Simulation summary

When BaSrMnTe3 (space group Pnma) is calculated with r2SCAN+rVV10, the b-axis electron effective mass is 0.42 m_0, the effective electron mass in the a direction is 0.74 m_0 and the electron effective mass along c is 0.90 m_0.
When KBaNbSe4 (space group P2_1/m) is calculated with r2SCAN+rVV10, the b-axis electron effective mass is 0.67 m_0, the electron effective mass at 19° from the c axis is 1.6 m_0 and the effective mass of conduction electrons along a direction inclined 19° to the reciprocal lattice vector a* is 3.4 m_0.
When guanine (C5H5N5O) (space group P21/c) is calculated with r2SCAN+rVV10, the b-axis electron effective mass is 2.9 m_0, the electron effective mass m_e* at 23° from a is 3.0 m_0 and the electron m* at 18° relative to [101] is 4.2 m_0.
When AgCrSe2 (space group R3m) is calculated with r²SCAN, the in-plane (ab) electron effective mass is 0.44 m_0 and the electron effective mass along c is 0.86 m_0.
We ran r2SCAN+rVV10 on Cs4K3NaCl8 (space group R-3m) and found that its in-plane (ab) electron effective mass is 0.43 m_0 and its electron effective mass along c is 0.49 m_0.
We ran r2SCAN+rVV10 on Ba2SiS4 (space group P2_1/m) and found that its electron effective mass along a direction 2° from the reciprocal axis c* is 0.76 m_0, its b-axis electron effective mass is 1.2 m_0 and its electron effective mass m_e* at 2° from a is 1.3 m_0.
We ran r2SCAN+rVV10 on LuCmTe3 (space group Cmcm) and found that its effective electron mass in the a direction is 0.31 m_0, its electron effective mass along c is 0.77 m_0 and its b-axis electron effective mass is 1.1 m_0.
We ran r2SCAN+rVV10 on C10H12BrNO3 (space group P2_1) and found that its electron effective mass perpendicular to the bc plane is 2.1 m_0, its b-axis electron effective mass is 2.5 m_0 and its electron effective mass along c is 9.4 m_0.
We ran r2SCAN+U+rVV10 on CrBrCl (space group Cm) and found that its b-axis electron effective mass is 0.89 m_0 and its electron m* at 21° relative to [101] is 1.9 m_0.
We ran r²SCAN on Na2Rh2US6 (space group C2/m) and found that its electron effective mass m_e* at 6° from a is 1.1 m_0, its b-axis electron effective mass is 1.1 m_0 and its electron effective mass along a direction 6° from the reciprocal axis c* is 3.2 m_0.
We ran r²SCAN on SrSbAsO6 (space group P312) and found that its in-plane (ab) electron effective mass is 0.40 m_0 and its electron effective mass along c is 0.59 m_0.
When FeWO4 (space group Cmmm) is calculated with r2SCAN+U, the electron effective mass along c is 1.4 m_0, the effective electron mass in the a direction is 1.9 m_0 and the b-axis electron effective mass is 5.1 m_0.
When HfGeCl6 (space group P-31c) is calculated with r2SCAN+rVV10, the in-plane (ab) electron effective mass is 11 m_0 and the electron effective mass along c is 35 m_0.
When NaBeCl3 (space group P-1) is calculated with r2SCAN+rVV10, the electron m* at 12° relative to [01−1] is 0.45 m_0, the electron m* at 13° relative to [011] is 0.46 m_0 and the effective mass of conduction electrons along a direction inclined 6° to the reciprocal lattice vector a* is 0.50 m_0.
When Tl(HF)2(AsF6) (space group C2/m) is calculated with r²SCAN, the electron effective mass at 7° from the c axis is 0.88 m_0, the b-axis electron effective mass is 1.1 m_0 and the effective mass of conduction electrons along a direction inclined 7° to the reciprocal lattice vector a* is 1.2 m_0.
When C7H12Cl3CuNO (space group P-1) is calculated with r2SCAN+rVV10, the electron effective mass along c is 7.8 m_0.
We ran r²SCAN on Cs2RbAu3 (space group P4/mmm) and found that its in-plane (ab) electron effective mass is 0.23 m_0 and its electron effective mass along c is 0.41 m_0.
We ran r²SCAN on YAlCO (space group P63mc) and found that its in-plane (ab) electron effective mass is 0.38 m_0 and its electron effective mass along c is 1.6 m_0.
We ran r2SCAN+rVV10 on Rb2Nb3Cl9 (space group C2/m) and found that its effective mass of conduction electrons along a direction inclined 14° to the reciprocal lattice vector a* is 14 m_0, its electron effective mass at 14° from the c axis is 24 m_0 and its b-axis electron effective mass is 29 m_0.
We ran r2SCAN+U on CrTa2O5N (space group Pc) and found that its electron effective mass along a direction 7° from the reciprocal axis c* is 1.0 m_0, its b-axis electron effective mass is 1.6 m_0 and its electron effective mass m_e* at 7° from a is 1.7 m_0.
When KTlSeO4 (space group Cmcm) is calculated with r²SCAN, the electron effective mass along c is 0.76 m_0, the effective electron mass in the a direction is 1.4 m_0 and the b-axis electron effective mass is 1.4 m_0.
When SrNiF6 (space group R-3) is calculated with r2SCAN+U, the in-plane (ab) electron effective mass is 5.7 m_0 and the electron effective mass along c is 11 m_0.
When CrPO4 (space group P-1) is calculated with r2SCAN+U, the b-axis electron effective mass is 3.2 m_0 and the effective mass of conduction electrons along a direction inclined 6° to the reciprocal lattice vector a* is 15 m_0.
We ran r²SCAN on AlTa3(PO4)6 (space group R3) and found that its in-plane (ab) electron effective mass is 6.6 m_0 and its electron effective mass along c is 5.8 m_0.
When InOF (space group Pbcm) is calculated with r²SCAN, the electron effective mass along c is 0.26 m_0, the b-axis electron effective mass is 0.27 m_0 and the effective electron mass in the a direction is 0.29 m_0.
When MnV3(PO4)4 (space group Pm) is calculated with r2SCAN+U, the b-axis electron effective mass is 4.0 m_0, the effective electron mass in the a direction is 4.8 m_0 and the electron effective mass along c is 33 m_0.
When CeGdZn2As2O2 (space group P4mm) is calculated with r²SCAN, the in-plane (ab) electron effective mass is 0.32 m_0 and the electron effective mass along c is 2.6 m_0.
We ran r²SCAN on NaInSnF6 (space group P4_2nm) and found that its in-plane (ab) electron effective mass is 1.1 m_0 and its electron effective mass along c is 3.7 m_0.
We ran r²SCAN on BiCuW2O8 (space group P-1) and found that its electron effective mass m_e* at 26° from a is 1.1 m_0, its electron effective mass at 21° from the c axis is 1.3 m_0 and its electron effective mass m* along a direction tilted 34° from the reciprocal axis b* is 3.4 m_0.
When Ba2La2Se5 (space group Cmce) is calculated with r2SCAN+rVV10, the electron effective mass along c is 0.59 m_0, the b-axis electron effective mass is 0.66 m_0 and the effective electron mass in the a direction is 5.8 m_0.
When Zn3In2Te6 (space group R3) is calculated with r2SCAN+rVV10, the in-plane (ab) electron effective mass is 0.14 m_0 and the electron effective mass along c is 0.25 m_0.
We ran r2SCAN+rVV10 on Ba2OSe (space group Cmc21) and found that its effective electron mass in the a direction is 0.39 m_0, its b-axis electron effective mass is 0.50 m_0 and its electron effective mass along c is 0.61 m_0.